Computed values

PBEsol ΔSCF on r²SCAN+rVV10 geometries predicts that a C atom (bonded to 3 H and Si; one of 3 alike) of intact adsorbed SiHMe3 on bare monoclinic-phase HfO2 (-111) substrate (coverage 0.76 per nm²) (remark: its lab check passed, but had no case like this) has a core-level C 1s binding energy (from the vacuum level of the adsorbate-free surface, calibrated to one measured line) of 289.76 eV.
RPBE ΔSCF on r²SCAN+rVV10 geometries gives a C atom (bonded to 2 H, N and C) of intact adsorbed (3-dimethylaminopropyl)dimethylindium on adsorbate-free Cu(111) (coverage 1.14 per nm²) (remark: its lab check passed, but had no case like this; partly dissociated, with a bond stretched by over 18%; at best metastable, as a reacted form is lower) a core-level C 1s binding energy (from the Fermi level, calibrated to one measured line) of 285.33 eV.
PBEsol ΔSCF on r²SCAN+rVV10 geometries gives a C atom (bonded to H, 2 C and Hf; one of 5 alike) of intact adsorbed HfCp(NMe2)3 on pristine Cu2O (111) facet (coverage 0.81 per nm²) (remark: its lab check passed, but had no case like this; another termination may be more stable; the surface is metastable, as it has a lower form; partly dissociated, with a bond stretched by over 18%; less sure, as electrons probably drifted into a level that the hole pulls down) a core-level C 1s binding energy (from the vacuum level of the adsorbate-free surface, calibrated to one measured line) of 290.25 eV.
PBEsol ΔSCF on r²SCAN+rVV10 geometries gives a C atom (in C5H9N2, which has no bond to the surface; bonded to 3 H and N; C-N 1.46 Å) of reacted 1,3-dimethylimidazol-2-ylidene (turned into C5H9N2 (with H from the slab, with no bond to the surface)) on amorphous SiO2 bearing 2.1 trimethylsiloxy (OSiMe3) groups and 2.1 OH per nm² (coverage 0.69 per nm²) (remark: its lab check passed, but had no case like this; one small patch, and a learned potential made the glass; the surface is metastable, as it has a lower form; other products may be lower) a core-level C 1s binding energy (from the vacuum level of the adsorbate-free surface, calibrated to one measured line) of 291.63 eV.